First-principles data

compound; space group; theory; result
SrV2O(PO4)2; Pnma; r2SCAN+U; "effective density of valence states at 300 K 1.8e+20 per cm³; distance to the next valence band of its spin 0.00 eV; distance to the valence top of the other spin 2.22 eV"
RbPuTe2; R-3m; r2SCAN+rVV10; "effective density of valence states at 300 K 4.8e+18 per cm³; distance to the next valence band of its spin 0.69 eV; distance to the valence top of the other spin 1.09 eV"
RbTiSn2Cl8; P-1; r2SCAN+U+rVV10; "effective density of valence states at 300 K 1.6e+20 per cm³; distance to the next valence band of its spin 0.86 eV; distance to the valence top of the other spin 0.89 eV"
MnCr2Se4; Fd-3m; r²SCAN; "effective density of valence states at 300 K 7.7e+19 per cm³; distance to the next valence band of its spin 0.00 eV; distance to the valence top of the other spin 1.05 eV"
GdSc3(BO3)4; P-1; r²SCAN; "effective density of valence states at 300 K 9.7e+19 per cm³; distance to the next valence band of its spin 0.00 eV; distance to the valence top of the other spin 0.10 eV"
TlIn2PaCl8; P2/m; r2SCAN+rVV10; "effective density of valence states at 300 K 5e+20 per cm³; distance to the next valence band 0.18 eV"
Rb2VS3; Cmcm; r2SCAN+rVV10; "effective density of valence states at 300 K 2.3e+21 per cm³; distance to the next valence band of its spin 0.00 eV; distance to the valence top of the other spin 0.50 eV"
KRhH2F8; P-1; r2SCAN+rVV10; "effective density of valence states at 300 K 1.3e+21 per cm³; distance to the next valence band of its spin 0.47 eV"
FeAmTeO6; P-31c; r2SCAN+U; "effective density of valence states at 300 K 6.9e+20 per cm³; distance to the next valence band of its spin 0.00 eV; distance to the valence top of the other spin 1.37 eV"
Ce3CmV4O16; C222; r2SCAN+U; "effective density of valence states at 300 K 6.3e+20 per cm³; distance to the next valence band of its spin 0.00 eV"
Rb3CrCl6; R-3c; r2SCAN+U+rVV10; "effective density of valence states at 300 K 6.8e+20 per cm³; distance to the next valence band of its spin 0.00 eV; distance to the valence top of the other spin 0.06 eV"
Sr3PuN4; Fmm2; r²SCAN; "effective density of valence states at 300 K 3.5e+19 per cm³; distance to the next valence band of its spin 0.57 eV; distance to the valence top of the other spin 0.59 eV"
NaTlNiF6; P-31c; r2SCAN+U; "effective density of valence states at 300 K 2.3e+21 per cm³; distance to the next valence band of its spin 0.00 eV; distance to the valence top of the other spin 0.15 eV"
Sr2DyMoO6; P2_1/c; r2SCAN+U; "effective density of valence states at 300 K 1.3e+20 per cm³; distance to the next valence band of its spin 0.00 eV; distance to the valence top of the other spin 1.85 eV"
Ca9Y3Co4O24; P1; r2SCAN+U; "effective density of valence states at 300 K 4.1e+20 per cm³; distance to the next valence band of its spin 0.01 eV; distance to the valence top of the other spin 0.14 eV"
GeVF4; Pmn2_1; r2SCAN+U; "effective density of valence states at 300 K 7.2e+20 per cm³; distance to the next valence band of its spin 0.00 eV; distance to the valence top of the other spin 2.33 eV"